Simulation summary

r2SCAN run on Y₂Pt₃GaGe₄ [P-4m2] finished: avg. Bader vol. (Y) = 15.6 Å^3, avg. Bader vol. (Pt) = 23.8 Å^3, avg. Bader vol. (Ga) = 14.9 Å^3, avg. Bader vol. (Ge) = 16.6 Å^3
r2SCAN+rVV10 run on SnIrSe4 [C2/m] finished: avg. Bader vol. (Sn) = 17.4 Å^3, avg. Bader vol. (Ir) = 17.1 Å^3, avg. Bader vol. (Se) = 26.2 Å^3
r2SCAN+rVV10 run on ordered Sn₀.₈Ge₀.₂Se [I4] finished: avg. Bader vol. (Sn) = 23.5 Å^3, avg. Bader vol. (Ge) = 19.9 Å^3, avg. Bader vol. (Se) = 29.6 Å^3
r2SCAN+rVV10 run on Cs3CaGe2Cl9 [P-3m1] finished: avg. Bader vol. (Cs) = 38.0 Å^3, avg. Bader vol. (Ca) = 12.6 Å^3, avg. Bader vol. (Ge) = 15.6 Å^3, avg. Bader vol. (Cl) = 31.9 Å^3
r2SCAN run on IrPdPt [P3m1] finished: avg. Bader vol. (Ir) = 15.0 Å^3, avg. Bader vol. (Pd) = 13.9 Å^3, avg. Bader vol. (Pt) = 15.4 Å^3
r2SCAN+U run on YPu3O8 [R-3m] finished: avg. Bader vol. (Y) = 12.1 Å^3, avg. Bader vol. (Pu) = 14.8 Å^3, avg. Bader vol. (O) = 12.3 Å^3
r2SCAN run on RuRh₅Al₆ [Immm] finished: avg. Bader vol. (Ru) = 22.3 Å^3, avg. Bader vol. (Rh) = 21.2 Å^3, avg. Bader vol. (Al) = 4.9 Å^3
r2SCAN run on Y₃AuAl₃Ge₂ [P-62m] finished: avg. Bader vol. (Y) = 16.0 Å^3, avg. Bader vol. (Au) = 33.5 Å^3, avg. Bader vol. (Al) = 13.6 Å^3, avg. Bader vol. (Ge) = 30.1 Å^3
r2SCAN+rVV10 run on MoO2Br2 [Cc] finished: avg. Bader vol. (Mo) = 10.2 Å^3, avg. Bader vol. (O) = 14.4 Å^3, avg. Bader vol. (Br) = 36.0 Å^3
r2SCAN+rVV10 run on C13H6S12 [P-1] finished: avg. Bader vol. (C) = 9.8 Å^3, avg. Bader vol. (H) = 6.2 Å^3, avg. Bader vol. (S) = 24.7 Å^3
r2SCAN run on RhSe₂ [Pnma] finished: avg. Bader vol. (Rh) = 15.6 Å^3, avg. Bader vol. (Se) = 21.7 Å^3
r2SCAN+rVV10 run on C9H7NO4 [P21] finished: avg. Bader vol. (C) = 9.6 Å^3, avg. Bader vol. (H) = 5.1 Å^3, avg. Bader vol. (O) = 16.4 Å^3, avg. Bader vol. (N) = 7.0 Å^3
r2SCAN+rVV10 run on NaMgScCl6 [P-31c] finished: avg. Bader vol. (Na) = 9.4 Å^3, avg. Bader vol. (Mg) = 5.4 Å^3, avg. Bader vol. (Sc) = 9.6 Å^3, avg. Bader vol. (Cl) = 31.3 Å^3
r2SCAN run on CaPdPb [P-62m] finished: avg. Bader vol. (Ca) = 13.9 Å^3, avg. Bader vol. (Pd) = 26.1 Å^3, avg. Bader vol. (Pb) = 29.7 Å^3
r2SCAN+U run on K₃FeOs₂O₉ [P-3m1] finished: avg. Bader vol. (K) = 14.9 Å^3, avg. Bader vol. (Fe) = 7.7 Å^3, avg. Bader vol. (Os) = 9.8 Å^3, avg. Bader vol. (O) = 11.8 Å^3
r2SCAN+rVV10 run on Cs₂ZnTiS₄ [Fddd] finished: avg. Bader vol. (Cs) = 38.6 Å^3, avg. Bader vol. (Zn) = 13.2 Å^3, avg. Bader vol. (Ti) = 9.9 Å^3, avg. Bader vol. (S) = 35.5 Å^3
r2SCAN+rVV10 run on C₆H₁₃NO₄ [P2/c] finished: avg. Bader vol. (C) = 7.9 Å^3, avg. Bader vol. (H) = 5.7 Å^3, avg. Bader vol. (O) = 17.0 Å^3, avg. Bader vol. (N) = 10.2 Å^3
r2SCAN+rVV10 run on SbBO₃ [Cc] finished: avg. Bader vol. (Sb) = 19.2 Å^3, avg. Bader vol. (B) = 1.5 Å^3, avg. Bader vol. (O) = 15.9 Å^3
r2SCAN+rVV10 run on La₂YBi₃ [Immm] finished: avg. Bader vol. (La) = 24.7 Å^3, avg. Bader vol. (Y) = 18.4 Å^3, avg. Bader vol. (Bi) = 46.7 Å^3
r2SCAN run on Sr6Co(CN2)2N3 [P21212] finished: avg. Bader vol. (Sr) = 18.5 Å^3, avg. Bader vol. (Co) = 21.9 Å^3, avg. Bader vol. (C) = 6.3 Å^3, avg. Bader vol. (N) = 18.9 Å^3
r2SCAN+rVV10 run on Ra₂HOAt [C2/m] finished: avg. Bader vol. (Ra) = 33.0 Å^3, avg. Bader vol. (O) = 20.3 Å^3, avg. Bader vol. (H) = 13.6 Å^3, avg. Bader vol. (At) = 57.8 Å^3
r2SCAN run on VFeB [Pmma] finished: avg. Bader vol. (V) = 8.6 Å^3, avg. Bader vol. (Fe) = 10.9 Å^3, avg. Bader vol. (B) = 8.9 Å^3
r2SCAN run on SrCaGaAl [Amm2] finished: avg. Bader vol. (Sr) = 22.9 Å^3, avg. Bader vol. (Ca) = 17.8 Å^3, avg. Bader vol. (Ga) = 43.5 Å^3, avg. Bader vol. (Al) = 36.2 Å^3
r2SCAN+U run on CuCr₄O₁₂ [C2] finished: avg. Bader vol. (Cu) = 9.4 Å^3, avg. Bader vol. (Cr) = 7.4 Å^3, avg. Bader vol. (O) = 15.9 Å^3